Simulation summary

At the r2SCAN meta-GGA level, a (100) film of La2SnSe5 (about 12 Å thick (on the ordered crystal's own axes)) shows a density of states within about 0.2 eV of the Fermi level of 0.115 states/eV per atom.